Simulation summary

HSE12 gives MoSn3S8 (P3m1) a computed Eg of 0.00 eV. r²SCAN gives Fe2PdPtTe8 (C2/m) (+1% biaxial strain in the (001) plane) (remark: doubtful: the cells may be in different spin or electronic states, so their differences needn't come from the stated change) a cell volume per atom of 25.8 Å³ per atom. DFT-LDA gives CsVSe2 (C2/c) (spins alternating (110) planes) a net magnetization of 0.00 Bohr magnetons per atom. TM gives HfTiSnS6 (R3) a computed Eg of 0.62 eV. r²SCAN predicts that Mn2Rh3Ge (P-3m1) (remark: without LO-TO splitting) has a highest-frequency Γ mode without LO–TO splitting of 259 cm^-1. GGA-PBEsol gives Ga4Al3InAs6P2 (Cm) a conduction-band effective mass of 0.12 m_0. PET-OMAD-S (machine-learned potential) predicts that Al2Se3 (I41md) has an arithmetic mean of the Voigt and Reuss shear moduli of 18.51 GPa, a VRH Young's modulus of 44.90 GPa, an elastic constant C11 of 69.77 GPa, an elastic constant C12 of 8.08 GPa, an elastic constant C13 of 11.15 GPa and an elastic constant C33 of 40.28 GPa. LAK predicts that La2CrAlO6 (P4/mmm) (remark: not the ground state) has a net magnetization of 0.30 Bohr magnetons per atom. evGW0@r²SCAN gives C16H48Ge4Tl2P2 (P-1) a computed smallest valence-to-conduction band gap at the same k-point of 5.558 eV. r²SCAN predicts that Ti3Co4Ag (R-3m) (on the lattice of Ti3Co4Cu) has a bulk modulus K of 242 GPa. GGA-PBEsol gives Cs2La2TeSe3 (P3m1) a ΔHf of -1.70 eV/atom. r²SCAN predicts that V6NiGa (Pm-3) has a reflectivity at 589 nm of 66.76 %, a real part of the complex refractive index at 589 nm of 3.131, an absorption index k at 589 nm of 4.540, a real part of the complex refractive index at 193 nm of 1.051 and an absorption index k at 193 nm of 2.349. HSE gives Lu2Cu2S5 (P42/m) a computed Eg of 0.00 eV. MACE-MPA-0 (machine-learned potential) predicts that YWO4 (Cmmm) has an arithmetic mean of the Voigt and Reuss shear moduli of 68.89 GPa, a VRH Young's modulus of 181.9 GPa, a Poisson's ratio (Voigt–Reuss–Hill average) of 0.321, an isotropic aggregate VP of 6.179 km/s, a vt (polycrystal) of 3.175 km/s and a Debye characteristic temperature from elastic data of 443.1 K. GGA-PBEsol predicts that VGaF3 (Pm-3m) (+1% biaxial strain in the (001) plane) has a net magnetization of 0.00 Bohr magnetons per atom. r²SCAN gives K3OsS4 (I4/mmm) (on the lattice of Rb3OsS4) an average distance from each atom to its closest neighbor of 2.689 Å and a mean first-shell distance ⟨R⟩ for the K site of 3.496 Å.